Calculated properties

At the SevenNet-0 (machine-learned potential) level, a Zn substitutional on Ga (Zn(Ga)) in luzonite-type InGa3As4 (1 in 12) shows an energy of substitution of 0.2 eV.